Simulation summary

trigonal Rb2KAt3 (P-3m1, no. 164) by r²SCAN → E_f -1.75 eV atom⁻¹
trigonal Ta2CN (P3m1, no. 156) by r2SCAN+D3(BJ) → E_f -0.48 eV atom⁻¹
monoclinic ordered LiSn0.5Ge0.5Se0.5S1.5 (Cm, no. 8) by r²SCAN → E_f -0.86 eV atom⁻¹
monoclinic Cu2CdSnTeS3 (Cm, no. 8) by WC (remark: doubtful: it includes the strain energy of another functional's geometry) → E_f -0.35 eV atom⁻¹
CsAcTeSe (R3m) by r2SCAN+D3(BJ)-ATM → E_f -1.93 eV atom⁻¹
hexagonal Pd3Pt3GeSi2 (P-6, no. 174) by LDA (remark: doubtful: it includes the strain energy of another functional's geometry) → E_f -0.68 eV atom⁻¹
rhombohedral Ni3Zn3Si (R-3m, no. 166) by rev-vdW-DF2 → E_f -0.24 eV atom⁻¹
monoclinic In2SnBi2 (C2/m, no. 12) by r2SCAN+SOC → E_f 0.12 eV atom⁻¹
trigonal Zr2O (P-31m, no. 162) by HSE06 (remark: doubtful: it includes the strain energy of another functional's geometry) → E_f -1.91 eV atom⁻¹
trigonal WVSi2C4 (P3m1, no. 156) by rev-vdW-DF2 (remark: doubtful: it includes the strain energy of another functional's geometry) → E_f 0.10 eV atom⁻¹
orthorhombic ordered Hf0.5Zr0.5TaSi (Fmm2, no. 42) by PET-MAD-S 1.6 (machine-learned potential) → E_f -0.71 eV atom⁻¹
VPtTe4 (P-3m1) by BEEF-vdW → E_f -0.30 eV atom⁻¹
TaHfSi (Fmmm) by PET-OMAD-S (machine-learned potential) → E_f -0.71 eV atom⁻¹
tetragonal K2MgCl2I2 (I4/mmm, no. 139) by r²SCAN → E_f -1.96 eV atom⁻¹
rhombohedral Sc2Mn3Fe (R-3m, no. 166) by r²SCAN (remark: doubtful) → E_f 0.06 eV atom⁻¹
monoclinic BiSbSe3 (P2/m, no. 10) by optB88-vdW → E_f -0.33 eV atom⁻¹